Compound	Case	Functional	Remark	Thermodynamic transition level ε(+1/-1) relative to the valence band maximum of amorphous Al2O3 [eV]	Depth of the (+1/-1) defect level below the conduction band edge of amorphous Al2O3 [eV]	Thermodynamic transition level ε(+1/-1) relative to the valence band maximum of amorphous SiO2 [eV]	Depth of the (+1/-1) defect level below the conduction band edge of amorphous SiO2 [eV]
H interstitial near the amorphous Al2O3/amorphous SiO2 interface	distance to interface 1 = 2.1 Å, in a-Al2O3, CN(O) = 1 at q = +1, CN(Al) = 2 at q = -1	HSE06	one site in one model; its depth differs with its charge; this method missed its lab check	3.43	2.01	3.95	3.53